With GGA-PBE, we obtain for rock-salt NaH a ⟨ε_∞⟩ of 3.153, a polarization-averaged long-wavelength refractive index of 1.776 and an optical anisotropy Δn (n_e − n_o) of 0.000. Experimentally, NaH (Fm-3m) has a refractive index of 1.47 (at 589 nm, 298 K).
With GGA-PBEsol, we obtain for GeSn3Si2N8 in Pm, no. 6 a ⟨ε_∞⟩ of 5.539 and a polarization-averaged long-wavelength refractive index of 2.354.
With GGA-PBE, we obtain for Rb2FCl in P4/mbm, no. 127 a ⟨ε_∞⟩ of 2.305.
With r²SCAN, we obtain for Li3PS4 in I-42m, no. 121 a ⟨ε_∞⟩ of 3.918, a polarization-averaged long-wavelength refractive index of 1.980 and an optical anisotropy Δn (n_e − n_o) of 0.042.
Calculations on rock-salt CsH in Fm-3m, no. 225 with GGA-PBEsol yield a ⟨ε_∞⟩ of 3.294, a polarization-averaged long-wavelength refractive index of 1.815 and an optical anisotropy Δn (n_e − n_o) of 0.000. When it is measured, the refractive index is 1.28 (at 589 nm).
Calculations on PdRb2C2 in P-3m1, no. 164 with GGA-PBEsol yield a ⟨ε_∞⟩ of 5.334 and a polarization-averaged long-wavelength refractive index of 2.310.
Calculations on Sc3GaO6 in R3, no. 146 with GGA-PBEsol yield a ⟨ε_∞⟩ of 4.752, a polarization-averaged long-wavelength refractive index of 2.180 and an optical anisotropy Δn (n_e − n_o) of -0.076.
With LDA, we obtain for ordered ZnTe0.25Se0.75 in P-43m, no. 215 (remark: doubtful) a ⟨ε_∞⟩ of 8.421.